First-principles data

compound & system & method & remark & transition-state energy (relative to the separated reactants) [eV] & activation barrier (from the adsorbed state) [eV] & shift of the transition-state energy by the inhibitor (inhibited less uninhibited surface, each at its best site) [eV] \\
\hline
bare Cu(111) & reaction Si(OH)(OtBu)3 → C12H27O4Si* + H* (by O-H scission; Si(OH)(OtBu)3 = tris(tert-butoxy)(hydroxy)silane) at a full inhibitor layer of butanethiol (bound by BuSH → C4H9S* + ½ H2; 6.1 per nm²), less one molecule per cell,, 1.48 nm² cell & r²SCAN+rVV10 & not checked against measurements; a surface atom is drawn up, over an unknown barrier; from a constrained structure, not a true saddle; the inhibitors move aside, over an unknown barrier & 3.12 & 3.75 & 3.54 \\